Calculated properties

## rutile GeO2 (P42/mnm), Hg on Ge's site, charge +1, spin 1/2, about D2h symmetry, nucleus: Ge with 6 O at 1.84 to 1.92 Å, 2.96 Å from the atom with the most spin, mean of 2 alike
PBEsol on HSE06 geometries results
quadrupole coupling eQVzz/h of ⁷³Ge: -19.7 MHz
net spin on the atom (in its Voronoi cell): 0.000 electrons